LaCoO3 in Imma, #74, in the unit cell of LaAlO3 / HISS / magnetic moment: 0.00 μB per atom; vs experiment: LaCoO3 (phase not stated): saturation moment per atom = 0.14 μB (epitaxial film under tensile strain)
SrC6 in R-3m, #166 / GGA-PBEsol / C33: 114.5 GPa / C44: 18.06 GPa / Hill-averaged Poisson ratio: 0.234
CuIr2 in P-3m1 / GGA-PBEsol / bulk modulus K: 299 GPa
HfZrN2 in P4/mmm, #123 / GGA-PBEsol / DOS near EF (about ±0.2 eV): 0.308 states/eV per atom / average band velocity magnitude at EF: 10.11 10⁵ m/s / G_Hill: 164.3 GPa / Hill-averaged Young's modulus: 411.6 GPa / intraband plasma frequency ωp (isotropic average): 9.094 eV / unscreened plasma energy in the basal plane: 9.092 eV